DFT results

When scandium(III) selenide (Sc<sub>2</sub>Se<sub>3</sub>) (space group Fddd) (biaxially strained by +1% in the (001) plane) is calculated with HSE06, the longest Se bond length in the first coordination shell is 2.747 Å and the out-of-plane strain normal to (001) is -0.468 %. We ran B1WC on CaAgAsS4 (space group C2) (remark: doubtful: the cells may differ in a second way, such as a distortion that only some of them made, so their differences needn't come from the stated change) and found that its theoretical band gap E<sub>g</sub> is 2.07 eV. We ran r2SCAN on Hf2Co2Au (space group P4/mbm) and found that its second-order elastic constant C<sub>33</sub> is 207.6 GPa, its second-order elastic constant C<sub>44</sub> is 79.77 GPa, its Poisson's ratio (Voigt–Reuss–Hill average) is 0.346, its aggregate compressional wave velocity V<sub>P</sub> is 4.220 km s⁻¹, its shear sound speed (polycrystalline) is 2.045 km s⁻¹ and its elastic Debye temperature θ<sub>D</sub> is 273.8 K. When ZnPt<sub>4</sub>Sc<sub>5</sub> (space group P4/mmm) is calculated with MACE-MPA-0 (machine-learned potential) (remark: without LO-TO splitting), the ω<sub>max</sub>(Γ) is 241 cm⁻¹. When Cu7AgIn (space group Imm2) is calculated with MACE-MPA-0 (machine-learned potential), the minimum optical phonon frequency ω<sub>min</sub> at the Γ point (imaginary modes negative) is 76.84 cm⁻¹. We ran PET-OMat-S (machine-learned potential) on manganese dihydride (MnH2) (space group Pbcn) (on the lattice of MgH2) and found that its incompressibility is 2 GPa. We ran HSE06 on Al<sub>5</sub>PtMoNb (space group Pmm2) and found that its minimum optical phonon frequency ω<sub>min</sub> at the Γ point (imaginary modes negative) is 105.8 cm⁻¹. When Zr<sub>2</sub>Ti<sub>2</sub>S<sub>7</sub>Se (space group P3m1) (lattice fixed to that of Hf<sub>2</sub>Zr<sub>2</sub>S<sub>7</sub>Se) is calculated with r²SCAN+D3(BJ), the median optical transition energy is 3.004 eV. When ordered Al<sub>0.25</sub>In<sub>0.75</sub>Br<sub>3</sub> (space group C2) (biaxially strained by +2.4% in the (100) plane, cell otherwise fixed) is calculated with HSE06+D3, the theoretical band gap E<sub>g</sub> is 3.77 eV. When AgF2H (space group R-3m) (+2% biaxial strain in the (0001) plane) is calculated with PBEsol, the out-of-plane strain normal to (0001) is -2.728 %. When Ni4B (space group R-3m) is calculated with LDA (remark: doubtful: it includes the strain energy of another functional's geometry), the heat of formation is -0.03 eV/atom. We ran SOGGA on ScCoC2 (space group P4/nmm) and found that its optical reflectivity at a wavelength of 589 nm is 52.59 %, its RI at 589 nm is 2.821, its optical extinction coefficient at a wavelength of 589 nm is 3.034, its RI at 193 nm is 1.551 and its optical extinction coefficient at a wavelength of 193 nm is 1.723.